{"formula": "4H-SiC", "case": "diffusion of the Ge_{Si}-V_{Si} complex, path: the lowest for long-range travel, charge 0", "xc": "GGA-PBEsol", "remark": "a rival form or path lies close; the pair may not be bound; the supercell may bias an open shell's anisotropy; not checked against measurements", "slope of the migration barrier with tensile biaxial strain in the (001) plane [meV/%]": -211, "slope of the migration barrier with tensile strain under uniaxial stress along [100] (minimum over orientations) [meV/%]": -136, "slope of the migration barrier with tensile strain under uniaxial stress along [100] (maximum over orientations) [meV/%]": 4}